According to HSE06, Ca<sub>2</sub>Cs<sub>3</sub>H<sub>7</sub> (space group I4/mmm) has a calculated smallest direct gap of 4.10 eV and a calculated band gap in the presence of spin-orbit coupling of 4.09 eV.